First-principles data

formula  symmetry  system  theory  formation energy from the elements [eV atom⁻¹]
NbB  Fm-3m  -  r²SCAN  -0.69
Cd2CuGaTe4  I-4  -  r2SCAN+rVV10  -0.41
GePd5  C2/m  -  r²SCAN  -0.31
Hf7Ta  P-6m2  spin-paired calculation  r²SCAN  0.07